{"compound": "AlGa₂Ru₃", "space_group": "Cmmm", "method": "GGA-PBEsol", "average DOS within approximately ±0.2 eV of the Fermi level [states/eV per atom]": 0.839, "Voigt–Reuss–Hill shear modulus [GPa]": 108.8, "Hill-averaged Young's modulus [GPa]": 281.3, "Voigt-Reuss-Hill Poisson ratio ν_VRH": 0.293, "aggregate compressional wave velocity VP [km s⁻¹]": 6.164, "polycrystalline shear wave velocity [km s⁻¹]": 3.334}
{"compound": "OsOF₃", "space_group": "Cmcm", "method": "LDA", "remark": "doubtful", "average DOS within approximately ±0.2 eV of the Fermi level [states/eV per atom]": 0.144}
{"compound": "AuTi₄C₂Sb(112̄0) surface", "space_group": "P6̄m2", "system": "4.7 Å slab", "method": "r²SCAN", "average DOS within approximately ±0.2 eV of the Fermi level [states/eV per atom]": 0.617}
{"compound": "Zr₂Te(100) surface", "space_group": "C2/m", "system": "15.2 Å slab", "method": "GGA-PBEsol", "average DOS within approximately ±0.2 eV of the Fermi level [states/eV per atom]": 0.988}
{"compound": "Ga₂Zn₂Pt₂Sc(0001) surface", "space_group": "R3̄m", "system": "6.9 Å slab", "method": "LDA", "average DOS within approximately ±0.2 eV of the Fermi level [states/eV per atom]": 0.517}
{"compound": "AgFeY₃", "system": "(010) film, roughly 8 angstroms thick, using the ordered phase's crystallographic axes, outermost silver atoms replaced by gold", "method": "HSE", "average DOS within approximately ±0.2 eV of the Fermi level [states/eV per atom]": 0.652, "electron spin polarization in an energy window around EF [%]": -5.14, "maximum spin magnetic moment on a single atom [μ_B]": 2.448}
{"compound": "SnFe₃Ge", "space_group": "R3̄m", "method": "MS-B86bl", "average DOS within approximately ±0.2 eV of the Fermi level [states/eV per atom]": 0.374, "electron spin polarization in an energy window around EF [%]": 29.49, "maximum spin magnetic moment on a single atom [μ_B]": 2.113}
{"compound": "SrAg2In5", "system": "(010) film, about 12 Å thick (on the ordered crystal's own axes)", "method": "r²SCAN", "average DOS within approximately ±0.2 eV of the Fermi level [states/eV per atom]": 0.365}
{"compound": "IrMn₃(111) surface", "space_group": "Pm3̄m", "system": "4.1 Å slab", "method": "rev-vdW-DF2", "average DOS within approximately ±0.2 eV of the Fermi level [states/eV per atom]": 1.133}
{"compound": "Y₃Se₂(101̄0) surface", "space_group": "R3̄c", "system": "7.9 Å slab", "method": "HSEsol", "average DOS within approximately ±0.2 eV of the Fermi level [states/eV per atom]": 0.538}
{"compound": "Pd₂PtTe₃Se₃(112̄0) surface", "space_group": "P3m1", "system": "7.8 Å slab", "method": "r²SCAN", "average DOS within approximately ±0.2 eV of the Fermi level [states/eV per atom]": 0.397}
{"compound": "Mg4La2PtAg", "space_group": "Amm2", "system": "(010) surface, 6.6 Å film", "method": "r2SCAN+SOC", "average DOS within approximately ±0.2 eV of the Fermi level [states/eV per atom]": 0.658}
{"compound": "Sn3CuO4", "space_group": "Amm2", "method": "HSE", "average DOS within approximately ±0.2 eV of the Fermi level [states/eV per atom]": 0.154}
{"compound": "Ni3AuSn6", "space_group": "R-3m", "system": "(11-20) surface, 4.3 Å film", "method": "GGA-PBEsol", "remark": "doubtful", "average DOS within approximately ±0.2 eV of the Fermi level [states/eV per atom]": 0.552}
{"compound": "V5Ga3", "space_group": "I-4m2", "system": "(100) surface, 9.1 Å film", "method": "r²SCAN", "average DOS within approximately ±0.2 eV of the Fermi level [states/eV per atom]": 0.793}
{"compound": "Al₂Ni₂Co(001) surface", "space_group": "I4/mmm", "system": "21.5 Å slab", "method": "GGA-PBEsol", "average DOS within approximately ±0.2 eV of the Fermi level [states/eV per atom]": 0.577}